Calculated properties

formula, space group, case, method, remark, result
rutile platinum dioxide, -, -, LDA, -, D(E) averaged from about 0.2 eV below to about 0.2 eV above E_F 0.509 states/eV per atom
Ge4S2SeTe, Pm, +3% equibiaxial strain in (001), rev-vdW-DF2, -, atomic volume 24.6 Å³ per atom
SnSi7C8, Pm, +3% shear strain between [010] and [100], HSE06@PBE, -, calculated E_g 2.28 eV
Ir-Ga compound Ir3Ga, Pm-3m, -, r2SCAN, without LO-TO splitting, maximum zone-center phonon frequency (no LO-TO splitting) 192 cm-1
silver indium vanadium oxide (AgInV2O6), P4/mmm, -, PBE, -, D(E) averaged from about 0.2 eV below to about 0.2 eV above E_F 0.366 states/eV per atom; degree of spin polarisation around E_F -2.62 %
yttrium oxide (Y2O3), Ia-3, cell parameters taken from In2O3, r2SCAN, -, average distance from each atom to its closest neighbor 2.150 Å; average distance from the Y site to its 6 nearest neighbors 2.195 Å
Nb-Mo compound NbMo3, P2/m, -, MACE-MPA-0 (machine-learned potential), without LO-TO splitting, maximum zone-center phonon frequency (no LO-TO splitting) 245 cm-1
BaCaF2Cl2, R-3m, at 2 GPa, PET-OMAD-S (machine-learned potential), -, atomic volume 21.9 Å³ per atom
Cd4SSeTe2, R3m, -, PET-OMAD-S (machine-learned potential), -, bulk modulus B 46 GPa
lanthanum iron aluminum oxide (La2FeAlO6), P4/mmm, -, MACE-MPA-0 (machine-learned potential), -, atomic volume 11.7 Å³ per atom
D022-TiGa3, I4/mmm, "-3% uniaxial strain along [110], other dimensions held", PET-OMat-S (machine-learned potential), -, "ΔE vs. the undeformed cell 10.58 meV/atom; σ (uniaxial, tension positive) -7.679 GPa"
LaIr3, R-3m, -, PBEsol, -, atomic volume 18.1 Å³ per atom